Calculated properties

FeB-type hafnium monosilicide by MS2 => computed VBM–CBM gap 0.00 eV
NiAs-type molybdenum mononitride, biaxially strained by +2.25% in the (112̄0) plane by rSCAN => computed VBM–CBM gap 0.00 eV [observed: unstrained MoN (phase not stated): band gap = 0 eV (a metal, no gap)]
TlI₃ (thallium triiodide) (I4/mmm, #139) by PBE+D3(BJ) => computed VBM–CBM gap 0.00 eV
ordered ZnS₀.₄Se₀.₂Te₀.₄ (Imm2, #44) by HSE06@PBE => computed VBM–CBM gap 1.79 eV
PbCdS₂ (P3m1, #156) by PBEsol0 => computed VBM–CBM gap 2.23 eV
ordered Mg₀.₅Cd₀.₅SnO₃ (R3, #146), biaxially strained by +1% in the (0001) plane by HSE06@PBE => computed VBM–CBM gap 2.98 eV
TaNbCo₃Cu₃ (P6̄m2, #187) by PBEsol => computed VBM–CBM gap 0.00 eV
PbGeSSe (Pmm2, #25) by LDA => computed VBM–CBM gap 0.00 eV